Computed values

| Crystal | Space group | Functional | Remark | Highest optical phonon frequency at Γ [1/cm] |
|---|---|---|---|---|
| NaAlGe | P4/nmm | r²SCAN | without LO-TO splitting | 348 |